Calculated properties

trigonal Mg3Nb6O11 [P-3m1], start: r²SCAN / G₀W₀@r²SCAN / lowest direct r2SCAN+G0W0 bandgap: 1.66 eV / lowest direct bandgap relative to the fundamental bandgap (one-shot GW from r2SCAN): 0.44 eV
Cd3Nb6O11 [P-3m1], start: r²SCAN / G₀W₀@r²SCAN / lowest direct r2SCAN+G0W0 bandgap: 1.41 eV / lowest direct bandgap relative to the fundamental bandgap (one-shot GW from r2SCAN): 0.39 eV
BaGa(BO3)F2 [P63/m], start: r²SCAN / G₀W₀@r²SCAN / lowest direct r2SCAN+G0W0 bandgap: 9.02 eV / lowest direct bandgap relative to the fundamental bandgap (one-shot GW from r2SCAN): 0.41 eV
orthorhombic AsHS2 [Pna2_1], start: r²SCAN / G₀W₀@r²SCAN / lowest direct r2SCAN+G0W0 bandgap: 4.21 eV / lowest direct bandgap relative to the fundamental bandgap (one-shot GW from r2SCAN): 0.14 eV
tetragonal BeZnGe2As4 [I-4], start: r²SCAN / G₀W₀@r²SCAN / lowest direct r2SCAN+G0W0 bandgap: 1.70 eV / lowest direct bandgap relative to the fundamental bandgap (one-shot GW from r2SCAN): 0.24 eV
Zn3SeS2 [Cc], start: r²SCAN / G₀W₀@r²SCAN / lowest direct r2SCAN+G0W0 bandgap: 3.31 eV / lowest direct bandgap relative to the fundamental bandgap (one-shot GW from r2SCAN): 0.00 eV
CdI2-type SiS2 [P-3m1], start: r²SCAN / G₀W₀@r²SCAN / lowest direct r2SCAN+G0W0 bandgap: 3.32 eV / lowest direct bandgap relative to the fundamental bandgap (one-shot GW from r2SCAN): 0.64 eV
orthorhombic K2PdO2 [Immm], start: r²SCAN / G₀W₀@r²SCAN / lowest direct r2SCAN+G0W0 bandgap: 3.90 eV / lowest direct bandgap relative to the fundamental bandgap (one-shot GW from r2SCAN): 0.22 eV
LiZnPO4 [Pna21], start: r²SCAN / G₀W₀@r²SCAN / lowest direct r2SCAN+G0W0 bandgap: 7.80 eV / lowest direct bandgap relative to the fundamental bandgap (one-shot GW from r2SCAN): 0.00 eV
orthorhombic Mg2AsN3 [Cmc2_1], start: r²SCAN / G₀W₀@r²SCAN / lowest direct r2SCAN+G0W0 bandgap: 4.84 eV / lowest direct bandgap relative to the fundamental bandgap (one-shot GW from r2SCAN): 0.11 eV
monoclinic HfTeO5 [C2/c], start: r²SCAN / G₀W₀@r²SCAN / lowest direct r2SCAN+G0W0 bandgap: 4.79 eV / lowest direct bandgap relative to the fundamental bandgap (one-shot GW from r2SCAN): 0.15 eV
PbGe4O9 [C2], start: r²SCAN / G₀W₀@r²SCAN / lowest direct r2SCAN+G0W0 bandgap: 6.32 eV / lowest direct bandgap relative to the fundamental bandgap (one-shot GW from r2SCAN): 0.12 eV
CaRh2O4 [Pnma], start: r²SCAN / G₀W₀@r²SCAN / lowest direct r2SCAN+G0W0 bandgap: 2.26 eV / lowest direct bandgap relative to the fundamental bandgap (one-shot GW from r2SCAN): 0.02 eV
tetragonal Li6Si2O7 [P-42_1m], start: r²SCAN / G₀W₀@r²SCAN / lowest direct r2SCAN+G0W0 bandgap: 8.62 eV / lowest direct bandgap relative to the fundamental bandgap (one-shot GW from r2SCAN): 0.19 eV
NaInCl4 [C2/m], start: r²SCAN / G₀W₀@r²SCAN / lowest direct r2SCAN+G0W0 bandgap: 6.07 eV / lowest direct bandgap relative to the fundamental bandgap (one-shot GW from r2SCAN): 0.04 eV
perovskite CaZrS3 [Pnma], start: r²SCAN / G₀W₀@r²SCAN / lowest direct r2SCAN+G0W0 bandgap: 2.28 eV / lowest direct bandgap relative to the fundamental bandgap (one-shot GW from r2SCAN): 0.00 eV